DFT results

MACE-MPA-0 (machine-learned potential) run on ordered Ga0.5Al0.5N (#26), B-for-Ga substitution, 1/8 substitution finished: substitution energy = 0.58 eV
DFT (PBEsol) run on AgAl4 (#166) finished: lattice constant a = 2.884 Å, lattice constant c = 33.80 Å, density = 4.416 g/cm³, mean distance to the nearest neighbour = 2.796 Å, shortest distance between two atoms = 2.790 Å
optB88-vdW run on ordered GeS0.5Te0.5 (#8), (010) slab, film thickness 8.1 Å finished: computed smallest direct gap = 1.154 eV
DFT (PBEsol) run on ordered CdS0.5Se0.5 (#31), (100) slab, film thickness 6.3 Å finished: ionization energy = 5.74 eV